DFT results

PBE gives trigonal Pb₃SeTe₂ in P-3m1 a volume of 33.3 Å³/atom.
PBE gives the (010) orthorhombic tantalum pentoxide surface in Cmmm (d_slab = 19.5 Å) an ionization energy of 5.33 eV.
LDA gives ScCdInO4 in R3m a hole mass (harmonic mean over directions) of 2.141 m_e.
PBE predicts that YPbPS in P4/mmm has a density of states within about 0.2 eV of the Fermi level of 0.067 states/eV per atom.
PBEsol gives aluminum on the germanium site (Al_Ge) in rhombohedral SnCd₂GeO₆ in R3 (1 of 4 replaced) a lattice constant a of 5.411 Å, a lattice constant c of 13.49 Å, a mean distance from the doped site to its 6 nearest neighbours of 1.930 Å and a change in volume per atom of 0.014 %.
r2SCAN predicts that RhCo in Amm2 has a net magnetic moment of 1.41 μB/atom.
PBE+D3(BJ) gives the (001) monoclinic GeSiO₄ surface in P2₁ (d_slab = 7.0 Å) an ionization energy of 8.02 eV.
rev-vdW-DF2 gives a freestanding sheet of rhombohedral InB₂N₃ in R-3c (layer count 1) an electron affinity of 2.41 eV.
LDA gives a neutral missing titanium atom (v_Ti) (next to 1 C and 2 N) in orthorhombic Ti₄CN in Cmmm (24-site supercell, all Δμ = 0 relative to the elemental phases) a formation energy of 4.61 eV.
PBE gives tetragonal RuLaSi₃ in I4mm a density of states within about 0.2 eV of the Fermi level of 0.380 states/eV per atom.
PBE predicts that the (11-20) trigonal Sn₂AuPt surface in P-3m1 (d_slab = 4.3 Å) has a mean distance to the nearest neighbour of 2.712 Å, a distance between the film's outermost nuclei of 2.968 Å and a shortest distance between two atoms of 2.686 Å.
PBEsol predicts that the neutral zinc self-interstitial (Znᵢ) in trigonal ZnCdS₂ in P3m1 (periodic cell with 36 atoms) has a largest shift of a host atom of 0.776 Å.